Relaxed structures from a DFT study of the aqueous equilibrium [Pt(OH)4(H2O)2] + C3H4O4 ⇌ [Pt(C3H2O4)(OH)2(H2O)2] + 2 H2O; ligand, in any protonation state: malonate

They can include metastable forms and fragments. Learned potentials proposed many of the starting structures.

A dissolved species (3 C, 8 H, 8 O and 1 Pt atoms, singlet), relaxed in B3LYP-D4 in a continuum of water:
20
pbc="F F F"
Pt -0.228 -0.463 0.578
O 0.979 -0.845 -0.939
C 1.167 -0.014 -1.944
O 1.974 -0.313 -2.816
C 0.354 1.264 -2.031
C 0.236 2.124 -0.781
O -0.068 1.555 0.352
O 0.381 3.344 -0.851
H -0.673 0.963 -2.302
H 0.755 1.874 -2.847
O -1.444 -0.108 2.213
O -0.406 -2.401 0.944
O -1.828 -0.518 -0.546
O 1.504 -0.371 1.781
H -2.088 -1.455 -0.559
H -1.447 -0.866 2.83
H 1.636 -1.213 2.256
H 0.126 -2.867 0.278
H -2.37 -0.007 1.914
H 1.438 0.317 2.47

A dissolved species (3 C, 10 H, 9 O and 1 Pt atoms, singlet), relaxed in B3LYP-D4 in a continuum of water:
23
pbc="F F F"
Pt 1.209 -0.025 -1.119
O -0.331 -0.951 -0.097
C -1.493 -0.414 0.057
O -2.017 0.406 -0.716
C -2.172 -0.794 1.356
C -1.522 -0.054 2.506
O -0.569 0.705 2.41
O -2.111 -0.311 3.665
H -2.071 -1.873 1.551
H -3.242 -0.545 1.337
O 2.46 -1.114 -0.067
O 2.72 0.864 -2.023
O 1.25 1.377 0.456
O 1.16 -1.38 -2.533
O -0.088 1.208 -2.208
H 1.894 -1.148 -3.128
H 2.576 -1.934 -0.576
H -0.127 0.907 -3.134
H 3.518 0.474 -1.627
H 0.578 1.156 1.156
H -1.668 0.182 4.384
H -0.985 0.992 -1.791
H 1.032 2.273 0.143

A dissolved species (3 C, 10 H, 9 O and 1 Pt atoms, singlet), relaxed in B3LYP-D4 in a continuum of water:
23
pbc="F F F"
Pt -1.301 0.091 -0.204
O 2.427 1.253 -0.189
C 3.124 0.545 0.605
O 4.259 0.853 1.019
C 2.549 -0.803 1.112
C 1.27 -1.123 0.394
O 0.23 -0.513 0.909
O 1.241 -1.816 -0.629
H 3.292 -1.593 0.941
H 2.374 -0.701 2.193
O -1.643 1.458 1.161
O -2.566 -1.14 0.653
O -2.888 0.831 -1.292
O -1.021 -1.324 -1.721
O 0.067 1.34 -1.169
H -2.792 -0.727 1.504
H -1.678 -2.041 -1.646
H 1.007 1.269 -0.743
H -3.704 0.371 -1.011
H -0.88 1.44 1.763
H -0.202 2.271 -1.075
H -3.039 1.779 -1.11
H -0.128 -1.72 -1.464

A dissolved species (3 C, 8 H, 8 O and 1 Pt atoms, singlet), relaxed in B3LYP-D4 in a continuum of water:
20
pbc="F F F"
Pt 0.793 -0.299 0.597
O 0.78 1.309 -0.675
C -0.272 1.798 -1.251
O -0.201 2.753 -2.023
C -1.655 1.223 -0.926
C -1.777 -0.264 -0.831
O -0.971 -1.013 -0.247
O -2.842 -0.766 -1.388
H -2.386 1.605 -1.645
H -1.929 1.611 0.072
O 1.845 -1.353 -0.899
O 2.466 0.381 1.352
O 0.919 -1.883 1.77
O -0.232 0.652 1.969
H 0.434 1.133 2.489
H 2.718 -0.945 -1.055
H 2.741 -0.288 2.002
H 2.03 -2.27 -0.622
H -2.888 -1.736 -1.261
H 0.425 -1.651 2.574

A dissolved species with 12 outer waters (3 C, 32 H, 20 O and 1 Pt atoms, singlet), relaxed in B3LYP-D4 in a continuum of water:
56
pbc="F F F"
Pt 0.154 -0.444 -1.072
O 1.477 -1.111 -2.419
C 1.721 -0.523 -3.568
O 2.566 -0.994 -4.322
C 0.92 0.706 -3.965
C 0.732 1.785 -2.916
O 0.356 1.45 -1.723
O 0.897 2.979 -3.193
H -0.09 0.35 -4.232
H 1.372 1.145 -4.86
O -1.18 0.185 0.317
O -0.09 -2.27 -0.291
O -1.346 -0.787 -2.314
O 1.761 -0.022 0.165
H -1.837 -1.532 -1.929
H -0.876 -0.016 1.263
H 1.793 -0.695 0.907
H 0.412 -2.912 -0.828
H -1.376 1.187 0.242
H 1.674 0.908 0.579
O -2.943 1.494 -2.305
H -2.391 0.678 -2.313
H -2.651 1.967 -1.501
O -0.516 -0.413 2.77
H 0.288 -0.966 2.701
H -1.258 -1.037 2.998
O 0.43 4.138 -0.652
H 0.618 3.869 -1.581
H 0.503 5.104 -0.624
O -2.591 -2.091 3.091
H -2.416 -2.862 3.652
H -2.623 -2.445 2.163
O -0.095 2.185 3.372
H -0.263 1.212 3.297
H 0.291 2.323 4.25
O 1.549 -2.066 1.849
H 0.887 -2.327 1.158
H 2.344 -2.614 1.635
O 1.613 2.359 1.184
H 1.222 3.003 0.551
H 1.02 2.365 1.971
O 3.624 -3.523 0.791
H 3.167 -3.635 -0.077
H 3.761 -4.423 1.122
O -2.598 -2.861 0.476
H -2.754 -3.801 0.303
H -1.676 -2.683 0.148
O 2.16 -3.648 -1.559
H 2.314 -4.316 -2.243
H 2.119 -2.788 -2.03
O -1.82 2.67 0.086
H -1.056 3.24 -0.165
H -2.12 2.995 0.972
O -2.402 3.467 2.629
H -1.61 3.017 3.011
H -3.165 3.025 3.029

A dissolved species with 12 outer waters (3 C, 34 H, 21 O and 1 Pt atoms, singlet), relaxed in B3LYP-D4 in a continuum of water:
59
pbc="F F F"
Pt 0.36 -0.115 -1.3
O -1.104 -0.959 -0.16
C -2.322 -0.528 -0.103
O -2.909 0.088 -1.004
C -2.973 -0.771 1.241
C -2.408 0.188 2.273
O -1.522 1.01 2.029
O -2.956 0.061 3.451
H -2.773 -1.796 1.588
H -4.061 -0.631 1.186
O 1.679 -1.031 -0.141
O 1.862 0.766 -2.263
O 0.296 1.462 0.031
O 0.383 -1.637 -2.574
O -0.974 0.892 -2.538
H 1.255 -2.082 -2.49
H 1.198 -1.639 0.475
H -0.922 0.5 -3.463
H 2.365 0.083 -2.735
H -0.433 1.349 0.69
H -2.592 0.745 4.133
H -1.864 0.648 -2.149
H 0.212 2.374 -0.411
O -1.456 -4.17 0.447
H -1.32 -5.129 0.433
H -1.528 -3.905 -0.506
O -1.668 -3.336 -2.145
H -0.9 -2.726 -2.31
H -1.572 -4.047 -2.795
O 0.28 3.783 -1.114
H 0.545 3.603 -2.055
H -0.588 4.213 -1.162
O 0.477 2.144 5.388
H 0.72 3.064 5.207
H 0.816 1.625 4.611
O -0.489 -0.389 -4.779
H -1.237 -0.86 -5.177
H -0.083 -1.029 -4.138
O 1.204 3.034 -3.557
H 0.5 2.873 -4.203
H 1.429 2.137 -3.194
O 2.983 -2.577 -1.913
H 2.633 -2.055 -1.143
H 3.013 -3.494 -1.604
O 3.125 0.629 1.433
H 3.225 1.411 0.847
H 2.627 -0.007 0.855
O 3.245 2.533 -0.661
H 2.583 3.229 -0.529
H 2.788 1.88 -1.245
O 1.108 0.558 3.303
H 1.833 0.68 2.64
H 0.279 0.64 2.8
O -2.193 1.722 5.249
H -2.617 2.581 5.099
H -1.216 1.915 5.296
O 0.563 -2.777 1.667
H 1.234 -3.413 1.954
H -0.14 -3.321 1.231
